HfCo₄Ru intermetallic (F4̄3m, #216) by DFT (r2SCAN) → DOS at EF with SOC 1.00 per eV per atom, SOC-corrected cohesive energy 5.30 eV/atom
TlCaHgBr5 (C2/c) by r2SCAN+rVV10 → mean Bader charge on thallium atoms 0.73 e, mean Bader charge on calcium atoms 1.56 e, mean Bader charge on mercury atoms 0.72 e, mean Bader charge on bromine atoms -0.60 e
Ti₃GeO₇ (P2₁/m, #11) by r2SCAN+U → 2p orbital population per O atom (occupied states) 4.9, normalized first moment of the occupied O 2p projected density of states about the VBM -3.34 eV
Ba₃GaSn₃ intermetallic (C2/m, #12) by DFT (r2SCAN) → 5p orbital population per Ba atom (occupied states) 6.0, barycentre of the filled part of the Ba 5p band referenced to the Fermi energy -14.17 eV, 4s orbital population per Ga atom (occupied states) 1.3, barycentre of the filled part of the Ga 4s band referenced to the Fermi energy -6.35 eV, 4p orbital population per Ga atom (occupied states) 2.4, barycentre of the filled part of the Ga 4p band referenced to the Fermi energy -2.97 eV
potassium scandium plutonium oxide (K₂ScPuO₄) (P2/m, #10) by DFT (r2SCAN) → separation of the two highest valence bands in the VBM spin channel 0.08 eV
barium neptunium niobium oxide (BaNpNbO₆) (P3̄1c, #163) by DFT (r2SCAN) → shortest Nb–O distance 2.00 Å, shortest Np–O distance 2.13 Å, shortest Ba–O distance 2.73 Å
C₇H₆Br₂N₄Zn (P2₁/c, #14) by r2SCAN+rVV10 → electron effective mass m* 16.00 m0
MnNb₃(PO₄)₆ (P1, #1) by r2SCAN+U → G 18.6 GPa, elastic modulus 50.7 GPa, Poisson's ratio 0.36, D_calc 3.14 g/cm3, bulk modulus B 59.5 GPa, AU 63
K₂AsTe₂ (Pnma, #62) by r2SCAN+rVV10 → 3p orbital population per K atom (occupied states) 6.0, normalized first moment of the occupied K 3p projected density of states about the VBM -13.98 eV, 4s orbital population per As atom (occupied states) 1.8, normalized first moment of the occupied As 4s projected density of states about the VBM -10.75 eV, 4p orbital population per As atom (occupied states) 3.2, normalized first moment of the occupied As 4p projected density of states about the VBM -3.44 eV
lanthanum tin telluride (LaSnTe₃) (C2/m, #12) by r2SCAN shifted to the HSE06 gap+SOC → refractive index at 589 nm for light polarized at 24° to a 4.26, index of refraction for b-polarized light (589 nm) 4.25, principal refractive index at 589 nm (axis inclined 39° to c) 5.10
scandium iron germanide (Sc₂FeGe₂) (Pbam, #55) by DFT (r2SCAN) → ρλ figure of merit along the worst transport axis 28.5 ×10⁻¹⁶ Ω m²
rubidium mercury rhodium fluoride (RbHgRhF₆) (P312, #149) by DFT (r2SCAN) → shortest Rh–F distance 1.98 Å, shortest Hg–F distance 2.33 Å, shortest Rb–F distance 2.80 Å